* ULi2S3 in C2/m, #12, neutral missing Li atom (site 3 of 3), 36-atom supercell: PBEsol calculated gap between the highest occupied and lowest unoccupied levels 0.000 eV
* Ni3NbCa2As4 in C222, #21, La dopant on a Ca site, substituted fraction x = 1/6: r2SCAN substitution energy -0.71 eV
* hexagonal zinc thioindate in P-3m1, #164, Pb dopant on an In site (6-fold site), substituted fraction x = 1/12: LDA (remark: doubtful) net spin magnetisation per cell 0.333 μB, largest local magnetic moment (spin contribution) 0.074 μB
* In6Ti5Hf in Immm, #71, (001) surface, 6.3 Å thick: r2SCAN density of states N(E) averaged over approximately EF ± 0.2 eV 1.284 states/eV per atom